Computed values

## In4AlAs3Sb2 (R3m), (11-20) surface, 8.7 Å film
r²SCAN results
calculated band gap: 1.22 eV

## Heusler HfPd2Al (110), film 9.0 angstroms in thickness
PET-OMAD-S (machine-learned potential) results
surface energy σ: 1.50 J m-2

## Zr4In2N (I4_1/amd), substitutional Mo on the Zr site (Mo_Zr) (14-fold site), substitution level 1/16
r²SCAN results
DOS within ~0.4 eV of EF: 0.577 states/eV per atom

## TaS2 (R-3m), F substituting for S (site 1 of 2), 1 in 16
mBEEF results
remark: doubtful: it includes the strain energy of another functional's geometry
substitutional energy: -2.25 eV

## W4C3Si (P6_3/mmc), substitutional N on the C site (N_C) (site 1 of 2), 16.7% N doping
LDA results
DOS within ~0.4 eV of EF: 0.580 states/eV per atom

## In2Al4P3As3 (P3m1), substitutional Ge on the In site (Ge_In) (next to 3 As and 1 P), substitution level 1/8
r2SCAN+D3(BJ)-ATM results
remark: doubtful: the moment doesn't fit the electron count, so bands are partly filled on this k-mesh
total spin moment ms of the cell: 0.555 μ_B
largest local spin magnetic moment μ_spin: 0.082 μ_B

## HfNi6Sn (P4/mmm), substitutional Bi on the Sn site (Bi_Sn), substitution level 1/4
r²SCAN results
unit cell dimension a: 3.707 Å
length of lattice vector c: 7.383 Å
⟨d⟩ from the doped site to its 12 NNs: 2.651 Å
volume change per atom: 1.002 %

## Ca3Zn4 (Immm)
GGA-PBEsol results
formation energy from the elements: -0.23 eV atom⁻¹

## Mg2In3GaO8 (R-3m), neutral Mg-on-In antisite (Mg_In), 56-atom supercell, referenced to the pure elements
r²SCAN results
E_f: -0.11 eV

## TiNb2TaC4 (P4/mmm)
r2SCAN+SOC results
formation energy from the elements: -0.83 eV atom⁻¹

## Ta2Se9 (P-1), neutral vacant Se site (Vac_Se) (site 7 of 9), supercell size: 44 atoms, chemical potential limit: Ta-rich
r2SCAN+D3(BJ)-ATM results
E_f: 0.10 eV

## rutile SnO2, substitutional Ru on the Sn site (Ru_Sn), substitution level 1/8
DSH results
calculated largest energy gap near the Fermi level: 3.833 eV
calculated energy of the lowest unoccupied state relative to the highest occupied state: 3.833 eV
total spin moment ms of the cell: 2 μ_B
largest local spin magnetic moment μ_spin: 1.473 μ_B
observed: SnO2 (P42/mnm): band gap = 3.7 eV (n-type)